r2SCAN+D3(BJ) run on C4H16Cl4FeN2 in P21/c, at 0.5 GPa finished: cell length a = 7.631 Å, unit-cell parameter b = 10.96 Å, length of lattice vector c = 15.23 Å, ρ_calc = 1.668 g/cm3, mean NN distance = 1.283 Å, distance from iron to the closest atom in its first coordination shell = 2.271 Å
HSE06+D3 run on Ga7InSe5Te3 in P3m1, -1.5% biaxial strain in the (0001) plane finished: cell length a = 3.849 Å, length of lattice vector c = 33.85 Å, ρ_calc = 5.279 g/cm3, mean NN distance = 2.510 Å, distance from selenium to the closest atom in its first coordination shell = 2.484 Å, longest center-to-vertex distance in the Se coordination polyhedron = 2.489 Å
r2SCAN run on ordered InAs0.5P0.5 in P4/nmm finished: cell length a = 3.962 Å, length of lattice vector c = 11.18 Å, ρ_calc = 6.351 g/cm3, mean NN distance = 2.740 Å
r2SCAN run on ordered Mo0.5W0.5Pt2 in C2/m, +0.8% biaxial strain in the (100) plane finished: cell length a = 4.812 Å, unit-cell parameter b = 8.380 Å, length of lattice vector c = 4.869 Å, ρ_calc = 19.11 g/cm3, mean NN distance = 2.742 Å, distance from platinum to the closest atom in its first coordination shell = 2.726 Å